{"formula": "non-crystalline Si3N4 with 4.3 surface NH2 and 4.3 surface NH per square nanometer", "case": "reaction tBuCOOH → O2CtBu* + H* (by O-H scission, opening one of the surface's Si-N bonds; tBuCOOH = pivalic acid), 1.16 nm² cell", "xc": "ωB97M-V//r2SCAN+rVV10", "remark": "not checked against measurements; its edge-sharing tetrahedra may be unusually reactive; one patch of a glass that a learned potential made; the slab has a lower form", "reaction energy from the separated reactants to the adsorbed products [eV]": -1.43}